Crystal & Symmetry & Case & Functional & Remark & Result \\
\hline
gas-phase dissociative electron attachment e⁻ + ZrCl4(NMe3) → ZrCl4⁻ + NMe3 & - & - & B2GP-PLYP-D3(BJ)//ωB97X-D3(BJ) & not checked against measurements & thermochemical threshold energy at 0 K -0.39 eV \\
monoclinic ZrO2 & P21/c & interstitial N, charge 0, spin 1/2, about C1 symmetry, nucleus: Zr with 7 O at 2.05 to 2.35 Å and 1 N at 2.74 Å, 2.74 Å from the atom with the most spin & r2SCAN on HSE06 geometries & this charge is never the stable one; the isotropic part is numerically unsure by about 3 MHz; the isotropic part lacks core polarization; in a test radical the isotropic part was over 25% off the all-electron value & isotropic ⁹¹Zr hyperfine coupling a 6.08 MHz \\
hybrid organosilica glass (SiCOH) with CH₂ substituted for one in four bridging oxygens (simulation cell Si₃₂C₁₆O₄₈H₃₂) & - & reaction Si-O + HF → Si-F + H-O of one molecule with one Si-O bond, at one 1.62 Å bond picked as typical, with the attacked Si bonded to 4 O, and the leaving O to 2 Si at an angle of 144° to the bond & r2SCAN+rVV10 & not checked against measurements; the glass is a bond-switching model & energy of the molecule beside the bond before it reacts (relative to the free gas and the empty glass) -0.51 eV \\
gas-phase reaction AlMe2(vinyl) → AlHMe2 + C2H2 & - & - & CCSD(T)//PBE0-D3(BJ) & not checked against measurements & reaction enthalpy at 298 K 178.2 kJ/mol \\